Calculations on a (11-20) slab of InCdTiCl6 in P312 (slab thickness = 13.2 Å) with HSE06 yield an electron affinity of 3.99 eV.

Experiment gives undoped Al2Se3 (α) a band gap of 3.1 eV. With r²SCAN+D3(BJ), we obtain for a neutral Se vacancy (site 2 of 3) in Al2Se3 in P3m1 (45-atom cell) a computed widest gap near the Fermi level of 1.139 eV and a computed gap between filled and empty levels of 1.139 eV.